Calculated properties

Q: What does r2SCAN shifted to the HSE06 gap give for Y2Cr3O12 (P-1)?
A: The refractive index at long wavelengths is 2.22, the electronic permittivity is 4.91, the refractive index at 589 nm is 2.33, the birefringence at long wavelengths is 0.051, the birefringence at 589 nm is 0.050 and the Abbe number is 14.

Q: What does r2SCAN+U give for Y2FeSbO7 (Imma)?
A: The elastic constant (C11) is 318 GPa, the elastic constant (C12) is 130 GPa, the elastic constant (C13) is 114 GPa, the elastic constant (C22) is 327 GPa, the elastic constant (C23) is 112 GPa and the elastic constant (C33) is 331 GPa.

Task: estimate the HSE06 result for the calcium nickel platinum arsenide Ca2NiPt3As4 (P-4m2).
Answer: theoretical band gap 0.00 eV

Q: What does r2SCAN give for YZrGa intermetallic (I4/mmm)?
A: The width of hyperbolic range is 0.00 eV and the mean interband ε2 from 800 to 2500 nm is 38.

Q: What does r2SCAN+rVV10 give for the barium indium antimonide Ba11InSb9 (Iba2)?
A: The theoretical least direct gap is 1.10 eV and the theoretical band gap with spin-orbit coupling is 0.90 eV.

Q: What does r2SCAN shifted to the HSE06 gap give for RbNa2PO4 (I-42m)?
A: The onset of direct absorption at 1 per μm is 7.24 eV, the theoretical onset above band gap is 1.22 eV, the onset of direct absorption at 10 per μm is 7.76 eV, the direct absorption at 589 nm is 0.00 per μm and the efficiency of an ideal solar cell 0.5 μm thick by direct absorption is 0.0 %.

Q: What does r2SCAN+U+rVV10 give for VBr3 (P-1)?
A: The magnetisation is 0.21 T.

Q: What does r2SCAN give for the sodium beryllium fluoride NaBeF3 (C2/c)?
A: The energy above hull is 0.0 meV/atom, the cohesive energy is 4.83 eV/atom and the density is 2.68 g/cm³.

Task: estimate the r2SCAN result for NaEuAsS4 (Ama2).
Answer: electron mass (along a) 0.89 m_e, electron mass (along b) 1.4 m_e and electron mass (along c) 1.6 m_e

Task: estimate the r2SCAN result for Ti2VNi12Al (P-6m2).
Answer: mean Bader basin volume (Ti) 8.8 Å³, mean Bader basin volume (V) 9.1 Å³, mean Bader basin volume (Ni) 12.2 Å³ and mean Bader basin volume (Al) 5.3 Å³

Task: estimate the r2SCAN+rVV10 result for the rubidium uranium iodide RbUI4 (C2/m).
Answer: theoretical band gap 0.98 eV

Task: estimate the r2SCAN result for EuGe2-type CaSi2 (P-3m1).
Answer: interband ε2 (0.5 eV) 0.01, interband ε2 (0.75 eV) 0.75, interband ε2 (1 eV) 2.7, interband ε2 (1.25 eV) 4.8, interband ε2 (1.5 eV) 6.2 and interband ε2 (2 eV) 15